| compound | method | E_rel (start = 0) [eV] |
|---|---|---|
| Si: silicon with 1 C, 1 O and 1 H added, in charge state −1, structure 3cf99d | PBEsol | -1.41 |